DFT results

Compound, Symmetry, Case, observed, Method, EA [eV]
zinc blende GaN, -, "(110) facet, 8.0-Å-thick slab", "GaN (wurtzite, P63mc): electron affinity 4.1 eV (298 K)", PBE0@PBE, 3.6
HfTiO4, P21/c, "(010) surface, 9.5 Å film", -, WC, 4.8